formula	space group	case	functional	remark	result	expt.
tetragonal In5Sb	P-42m	-	r²SCAN+rVV10	-	crystallographic density Dx 7.25 g/cm^3; E_coh 2.67 eV atom⁻¹; D(EF) 0.40 per eV per atom	-
NaPdSn	Pnma	-	DFT-r2SCAN	-	crystallographic density Dx 6.31 g/cm^3; formation energy with respect to competing phases 17 meV per atom; E_coh 3.23 eV atom⁻¹; D(EF) 0.44 per eV per atom	-
tetragonal MoSb4	P4/mcc	-	r²SCAN+rVV10	-	net magnetic moment μ 0.00 Bohr magnetons per atom	-
tetragonal calcium tetrafluoroberyllate	I4_1/amd	-	r²SCAN+rVV10	-	lowest optical phonon frequency 65 cm-1; frequency of the highest optical mode at the Γ point (LO–TO splitting included) 973 cm-1; combined spectral width of the hyperbolic regions 295 cm-1	-
orthorhombic Pt4Ge	Cmmm	-	DFT-PBEsol	-	net magnetic moment μ 0.00 Bohr magnetons per atom	-
rhombohedral Ca3Hg2I6	R-3m	-	DFT-HSE06	-	computed E_gap 2.75 eV	-
orthorhombic Rb7NbAs4	Pmn2_1	-	r²SCAN+rVV10	without LO-TO splitting	highest optical phonon frequency at Γ 267 cm-1	-
trigonal BeScBr	P-3m1	-	linear response in PBEsol	-	λe-ph 0.47	-
CaHg2Cl4	P21/c	-	r²SCAN+rVV10	-	net magnetic moment μ 0.00 Bohr magnetons per atom	-
Bi2Ga2Te5	P-3m1	-	r²SCAN+D4	-	mean atomic volume 33.4 A^3/atom	-
cubic NH4GaHBr3	P2_13	-	DFT-r2SCAN	-	electric field gradient Vzz at the Ga site -14.33 10²¹ V/m²; field-gradient asymmetry (Vxx − Vyy)/Vzz at the Ga nucleus 0.00; NQR frequency ν_NQR of gallium-69 29.62 MHz; ⁶⁹Ga quadrupole coupling constant 59.24 MHz	-
NiSi2P3	Imm2	-	DFT-PBEsol	-	mean linear thermal expansion coefficient at 300 K (full QHA, PBEsol) 3.2 ppm/°C; fraction of the positive thermal expansion canceled by negative-Grüneisen modes at 300 K (PBEsol) 42 %	-
hexagonal Li2PtP	P-6m2	-	DFT-r2SCAN	-	enthalpy of formation -0.80 eV atom⁻¹	-
hexagonal zirconium silicon telluride	P-6m2	-	r²SCAN+rVV10	-	net magnetic moment μ 0.00 Bohr magnetons per atom	-
tetragonal Cu2AlBS4	I-4	-	DFT-r2SCAN	-	crystallographic density Dx 3.77 g/cm^3; formation energy with respect to competing phases 12 meV per atom; E_coh 4.37 eV atom⁻¹	-
rhombohedral silver monoiodide	R3m	-	DFT-HSE06	-	computed Eg (direct) 2.28 eV	AgI (wurtzite, P63mc): band gap 2.8 eV (300 K)
orthorhombic YSiH	Cmcm	element: H	r²SCAN, harmonic	-	single-axis r.m.s. atomic displacement √⟨u²⟩ of H at T = 298 K (r2SCAN meta-GGA) 0.144 Å	-
orthorhombic Li2TcN3	Cmc2_1	-	DFT-r2SCAN	-	mean atomic volume 12.1 A^3/atom	-
MgTh2N2S2	R-3m	-	DFT-r2SCAN	-	mean atomic volume 19.2 A^3/atom	-
monoclinic Zn2Pt3O8	C2/m	-	DFT-r2SCAN	-	crystallographic density Dx 9.34 g/cm^3; formation energy with respect to competing phases 56 meV per atom; E_coh 4.18 eV atom⁻¹	-
cubic Sc2Ir6C	Fm-3m	-	r²SCAN+rVV10	-	mean atomic volume 14.0 A^3/atom	-
SnTa2O6	C2/c	-	r²SCAN, of the electrons alone, at long wavelengths	-	refractive index 2.360; birefringence Δn 0.191	refractive index 2.499 (at 589 nm, greatest principal value)
tetragonal ZrNiPt2	P4/mmm	-	DFT-PBEsol	-	net magnetic moment μ 0.00 Bohr magnetons per atom	-
libethenite-type zinc hydroxide phosphate	-	-	DFT-r2SCAN	-	enthalpy of formation -1.92 eV atom⁻¹	-